[r2SCAN meta-GGA] LaNi9Si2 (space group I4_1/amd): lattice constant a = 9.772 Å, lattice parameter c = 6.185 Å
[RPBE-D3//r²SCAN+rVV10] BCl3 on hydroxylated monoclinic ZrO2(-111) with 4.5 bridging OH per nm², molecularly adsorbed at 0.75 per nm² (remark: not checked against measurements; a bond of the surface opens): adsorption energy (negative if bound) = -2.00 eV
[DFT (PBEsol)] indium cluster (n = 4) on a monolayer MoS2 support, unreacted with the surface (remark: the same calculation in r2SCAN+rVV10 missed its lab check; a larger cell may hold a lower, longer shape): energy of the heaped or upright form less the flat-lying form = 0.60 eV
[PBEsol ΔSCF on r²SCAN+rVV10 geometries] Si(100)-p(2×2) (clean, buckled dimers), surface Si atom (bonded to 3 Si, and to N of the adsorbate; 0.2 Å below the adsorbate-free surface's top heavy atom) beside intact adsorbed Sn(NMe2)4, surface concentration Γ = 0.85 nm⁻² (remark: its lab check passed, but had no case like this; at best metastable, as a reacted form is lower): Si 2p3/2 XPS peak position on a binding-energy scale zeroed at the adsorbate-free surface's vacuum level and calibrated with one measured line = 105.01 eV, Si 2p3/2 chemical shift referenced to the substrate's own Si 2p3/2 line = 0.67 eV
[r²SCAN+rVV10] one In atom on free-standing monolayer 1H-WSe2 with a vacancy of one W and all its six Se neighbours, where it lands: Bader effective charge of In, positive for electron loss = 0.12 e, Hirshfeld spin population of In, N↑ − N↓ = 0.04 Bohr magnetons, net spin moment = 1 Bohr magnetons, nearest-neighbour In–W distance = 3.07 Å
[RPBE ΔSCF on r²SCAN+rVV10 geometries] gaseous benzaldehyde, O atom (bonded to C), isolated molecule: O 1s ionization potential (IP, relative to vacuum, aligned to one experimental line) = 537.31 eV, O 1s binding energy shift relative to O bonded to 2 H in gas-phase H2O = -2.59 eV
[transition-state theory on PBE0-D3(BJ)] gas-phase reaction AuMe3(PMe3) + NH3 → AuMe2(NH2)(PMe3) + CH4 (remark: not checked against measurements; the barrier from the reactants' complex may be much higher): log10 of the reaction frequency per molecule (s⁻¹) in 100 Pa of co-reactant at 200 °C = -15.9, log10 of the reaction frequency per molecule (s⁻¹) in 100 Pa of co-reactant at 300 °C = -12.6, log10 of the reaction frequency per molecule (s⁻¹) in 100 Pa of co-reactant at 400 °C = -10.3
[PBEsol ΔSCF on HSE06 geometries] (001)Si/HfO2 structure, O atom (bonded to 3 Hf at 2.04 to 2.12 Å; 2.7 Å from the defect's centre; 5.1 Å into the amorphous HfO2 from the interface) at an O vacancy (charge +2; 4.2 Å into the amorphous HfO2 from the interface) in a stack (remark: atoms' shifts narrowly missed their lab check; one small model of the interface; includes a wider rearrangement of the stack; atoms move off their sites; the defect has rebonded away from its first site; not converged with the cell's size): core-level shift (CLS) of O 1s from its mean binding energy inside the pristine (defect-free) amorphous HfO2 = 0.66 eV, O 1s ΔBE (initial-state part, ref. mean BE inside a-HfO2 without the defect) = 0.69 eV, O 1s final-state shift, referenced to the mean peak position in the interior of the pristine amorphous HfO2 = -0.03 eV
[HSE06 hybrid DFT] an O vacancy near the interface of amorphous ZrO2 on amorphous SiO2, 0.3 Å into the amorphous ZrO2 from interface 1, at a site bonded to 1 Si + 1 Zr (remark: one site in one model; a metastable level; a lower structure may be missing; this method missed its lab check): (+2/+1) charge transition level above the a-ZrO2 VBM = 4.13 eV, thermodynamic transition level (+2/+1), energy below the conduction band minimum of amorphous ZrO2 = 0.94 eV, (+2/+1) charge transition level above the a-SiO2 VBM = 4.90 eV, thermodynamic transition level (+2/+1), energy below the conduction band minimum of amorphous SiO2 = 2.57 eV
[optB88-vdW//rev-vdW-DF2] the reaction AlH2(acac)* → AlH(acac)* + H* on Ir(111), acac: acetylacetonate (remark: the same calculation in rev-vdW-DF2 missed its lab check; a bond is so stretched that an adsorbate may be little more than its pieces): ETS − EIS, with the adsorbed reactant as initial state = 0.08 eV
[r²SCAN+rVV10] Hf0.5Zr0.5O2 in the tetragonal P42/nmc structure with Mg replacing 3.12% of the cations, charge-balanced by vacancies on 1.56% of the O sites, coherent with the (111) plane of the polar phase at +3% biaxial strain, in its own most stable orientation, one SQS supercell (Zr16Hf15MgO63) (remark: this method missed its lab check; the tetragonal cell is distorted, and is tetragonal only on average): total energy difference with respect to the Pca2_1 ferroelectric film = -3.9 meV per formula unit
[ωB97M-V//ωB97X-D3(BJ)] anion dissociation (CH3⁻ → CH2⁻ + H, gas phase) (remark: not checked against measurements): D(0 K) = 4.11 eV
[B3LYP-D4/C-PCM with 12 explicit outer waters] [Ni(NH2OH)2(H2O)4]2+ cation in aqueous media, octahedral, triplet, ligand bound by 2 amine N, protonated at O on N ×2; ligand, in any protonation state: hydroxylamine: dav(Ni–N_amine) = 2.097 Å, average Ni–O distance to the coordinated water molecules = 2.119 Å, number of hydrogen bonds accepted from the solute by outer-shell water molecules = 8, count of accepted hydrogen bonds from outer-sphere water = 3
[rev-vdW-DF2] one Br atom filling a single Al vacancy 4.3 Å beneath the Al/Rh-terminated (110) facet of RhAl: perpendicular height of bromine measured from the outermost atoms of the clean surface = -4.24 Å, displacement Δr of Br from its nominal lattice site = 0.07 Å, shortest Br–Rh distance = 2.58 Å, shortest Br–Al distance = 3.02 Å, AIM atomic charge q_Br = -0.18 e, maximum host-atom displacement Δr_max = 0.10 Å
[a collision-limit estimate on r²SCAN-D4//PBE0-D3(BJ)] gas-phase reaction BiMe2F → BiMe2 + F (remark: not checked against measurements): log10(k∞,max/s⁻¹) at 200 °C = -30.0, log10(k∞,max/s⁻¹) at 300 °C = -21.8, log10(k∞,max/s⁻¹) at 400 °C = -16.1
[harmonic transition-state theory on RPBE//rev-vdW-DF2] the reaction Al(CH3CH(CH2)CH3)3Br* + TiBr3* → Al(CH3CH(CH2)CH3)2Br* + Ti(CH3CH(CH2)CH3)Br3* on Al-terminated Al3Ti(110) (remark: the program warned about an electronic state): common logarithm of the rate constant of the forward reaction in s⁻¹ per site, at 200 °C and unit coverages = 2.0, common logarithm of the rate constant of the forward reaction in s⁻¹ per site, at 300 °C and unit coverages = 3.7, common logarithm of the rate constant of the forward reaction in s⁻¹ per site, at 400 °C and unit coverages = 4.9